## Al1 Au1 Nd1 [P-62m]
v2-sregTM results
calculated energy gap: 0.0 eV